Computed values

| Compound | Space group | System | Method | Remark | ω_max(Γ) [cm^-1] |
|---|---|---|---|---|---|
| hexagonal BaNiO3 | P63mc | +3% uniaxial strain along [11-20] | GGA-PBEsol | without LO-TO splitting | 638 |
| Zr5Co | P4/mmm | +3% shear strain between [100] and [001] | EAM (force field) | without LO-TO splitting | 218 |
| trigonal ZrHf2SSe5 | P3m1 | -1.5% uniaxial strain along [11-20] | rVV10 | without LO-TO splitting | 304 |
| tetragonal Sr2ScTaO6 | I4/m | - | r²SCAN | without LO-TO splitting | 841 |